Simulation summary

stibnite Sb2S3, lithium dopant on an antimony site (Li_Sb), on the 4c site with 6 S neighbours at a mean 2.84 Å / DD-RSH-CAM (remark: a further charge may be stable; a lower state may be missing) / most positive stable charge state 0.00 e / minimum stable charge state -2 e
gaseous SeCl(NHtBu), name: (tert-butylamido)chloroselenium / binary-encounter-Bethe (BEB) theory on Hartree-Fock orbitals with an ωB97M-V threshold (remark: not checked against measurements) / total EI cross section (70 eV) 19.5 Å² / total EI cross section (100 eV) 18.8 Å² / total EI cross section (200 eV) 14.8 Å² / total EI cross section (500 eV) 8.55 Å² / total EI cross section (1000 eV) 5.16 Å²
Pd2 Si1 (P-62m), Ni dissolved, rich limits set by the pure elements or spontaneous vacancies, ignoring other compounds / optB86b-vdW on r2SCAN geometries (remark: not checked against measurements; this route is in doubt) / Pd-rich equilibrium activation enthalpy of interstitial diffusion, with its most stable site as the zero of energy 2.07 eV / Si-rich equilibrium activation enthalpy of interstitial diffusion, with its most stable site as the zero of energy 2.95 eV
non-crystalline In–Ga–Zn oxide with [In]:[Ga]:[Zn] = 1:1:2, Zn atom (neighbours O at 1.92, 1.97, 2.00 and 2.21 Å; nearest metal Zn at 2.91 Å; 2.33 Å from the defect) at interstitial H (charge +1; as a hydroxyl; nearest metals Zn at 2.3 Å, Zn at 2.4 Å, Ga at 2.8 Å, Zn at 3.1 Å and Ga at 3.2 Å) / HSE06 on r2SCAN geometries (remark: such values missed their lab check; a learned potential made the glass) / zinc-67 quadrupolar coupling C_Q 28.4 MHz / EFG asymmetry parameter η 0.52
gaseous TaCl(NMe2), name: chloro(dimethylamido)tantalum / binary-encounter-Bethe (BEB) theory on G0W0 levels//ωB97X-D3(BJ) (remark: not checked against measurements; a ground state's spin is unsure; spin-contaminated) / total EI cross section (8 eV) 0.606 Å² / total EI cross section (10 eV) 1.70 Å² / total EI cross section (12 eV) 2.89 Å² / total EI cross section (15 eV) 5.27 Å² / total EI cross section (20 eV) 9.24 Å² / total EI cross section (30 eV) 14.4 Å²
trigonal YOF, cadmium dopant on an yttrium site (Cd_Y), in the growth that favours it most, with chemical potentials relative to the elements of -1.42 eV for Cd and -8.27 eV for Y / r2SCAN with HSE06 band edges (remark: not checked against measurements) / defect formation energy of the +1 charge state for EF at the valence band edge 1.02 eV / defect formation energy of the 0 charge state for EF at the valence band edge 2.13 eV / defect formation energy of the -1 charge state for EF at the valence band edge 3.37 eV / defect formation energy of the -2 charge state for EF at the valence band edge 9.73 eV / defect formation energy of the -3 charge state for EF at the valence band edge 15.62 eV / formation energy (EF = Eg/2) 0.05 eV
amorphous indium gallium oxide with an atomic In:Ga ratio of 1:5, Ga atom (bonded to 4 O; 3.84 Å from the defect) at an O vacancy (charge +2; the missing O was bonded to 1 In and 2 Ga; nearest metals Ga at 2.1 Å, Ga at 2.4 Å, In at 2.5 Å, Ga at 3.6 Å and Ga at 3.6 Å) / LAK on r2SCAN geometries (remark: such values missed their lab check; a learned potential made the glass; includes a lasting rearrangement of the glass; the sign means little, as η is near 1) / C_Q (e²qQ/h) of ⁷¹Ga -15.4 MHz
(0001)-oriented α-Al2O3 with its surface hydroxylated to 15.3 bridging OH per nm², C atom (bonded to N and 3 C) of intact adsorbed Ta(NtBu)(NMe2)3, coverage 0.73 per nm² / r2SCAN+rVV10 / carbon–nitrogen bond length 1.45 Å / minimum C–C bond length 1.53 Å / largest bond length d(C–C) 1.54 Å / z coordinate relative to the highest non-hydrogen atom of the slab without adsorbate 3.5 Å
Sc-doped antipolar orthorhombic Pbca HfO2 with 6.25% Sc on the cation sites and 1.56% charge-compensating O vacancies on the O sites, clamped to the polar phase's (001) plane at +2% biaxial strain, in its own lowest orientation, one quasi-random Hf30Sc2O63 cell / DFT (LDA) (remark: not checked against measurements) / energy relative to the polar orthorhombic Pca2_1 film -27.3 meV per formula unit
Zn on Hf's site near the interface of amorphous HfO2 on amorphous In3GaZn2O8, 5.4 Å into the amorphous HfO2 from interface 1, at a site bonded to 6 O / TASK (remark: one site in one model; involves a charge at which the stack's own anions bond to each other; the same calculation in HSE06 missed its lab check) / Hubbard U of the defect level, U_eff, with q = -1 as the middle charge state -0.42 eV
amorphous Ga-Zn oxide (Ga:Zn = 1:1), 36 Ga atoms, defect-free, quenched sample 7 / DFT-r2SCAN (remark: not checked against measurements; a learned potential made the glass) / mean Ga 1s core-level binding-energy shift in the initial-state approximation for the 31 sites bonded to 4 O, with respect to the mean of all Ga sites -0.01 eV / mean Ga 1s core-level binding-energy shift in the initial-state approximation for the 4 sites bonded to 5 O, with respect to the mean of all Ga sites 0.08 eV
reaction Si2Cl6* → 2 SiCl3* on Si-terminated CoSi2(111) precovered with 0.7 iPr-dad per nm², 1.49 nm² cell, iPr-dad: 1,4-diisopropyl-1,4-diazabutadiene / harmonic transition-state theory on rev-vdW-DF2 (remark: this method missed its lab check on clean surfaces' barriers; only an estimate, as no saddle converged; may be too fast, as any rise to the separated fragments isn't counted) / 200 °C forward rate constant, log10(k/s⁻¹) 0.2 / 300 °C forward rate constant, log10(k/s⁻¹) 2.3 / 400 °C forward rate constant, log10(k/s⁻¹) 3.8 / common logarithm of the reaction probability per surface collision from the gas phase at 300 °C, layer blocking not included -8.8
substitutional Co on Sc sites at the Al3Sc(111)/TaN(0001) interface (WC-type TaN, N-terminated), one solute atom per 0.87 nm², matched at 1:4 surface cells, rotated by 0°, TaN strained by -1.6% and -1.6% / DFT-r2SCAN (remark: not checked against measurements; an idealized interface, with no sites tried inside the TaN; the solute relaxes over 1 Å off that site) / segregation energy at the most stable site, relative to a substitutional site in bulk Al3Sc (negative = favorable segregation) -1.02 eV
gaseous SeH(OiPr), name: hydrido(isopropoxo)selenium / G0W0@ωB97X-D3(BJ)//ωB97X-D3(BJ) / binding energy of occupied level 1 counted down from the HOMO, degenerate levels counted once 9.1 eV / binding energy of occupied level 2 counted down from the HOMO, degenerate levels counted once 10.5 eV / binding energy of occupied level 3 counted down from the HOMO, degenerate levels counted once 11.7 eV / binding energy of occupied level 4 counted down from the HOMO, degenerate levels counted once 12.7 eV / binding energy of occupied level 5 counted down from the HOMO, degenerate levels counted once 13.1 eV / binding energy of occupied level 6 counted down from the HOMO, degenerate levels counted once 13.6 eV
LaAlO3 in non-crystalline form, one He atom, at one cell's bottleneck, in a ring of 2 Al, 2 La and 4 O atoms, centred 1.83 Å from the nearest atom of the undisturbed glass, closest contact He to O 2.09 Å / r2SCAN+rVV10 (remark: a learned potential made the glass; the top is approximate, as no saddle converged) / diffusion jump length λ 3.4 Å / maximum net displacement of a glass atom in the jump over the barrier 0.4 Å / diffusion barrier of that individual hop from its less stable site, with coarser settings 0.64 eV / single-hop migration barrier from the deeper site (coarser settings) 0.73 eV
*HCHO → *CH2 + *O on Ru(0001) predosed with fluorine to 11.8 atoms nm⁻², 1.02 nm² cell / RPBE//rev-vdW-DF2 (remark: not checked against measurements) / ΔEr (each adsorbed species calculated separately) 1.13 eV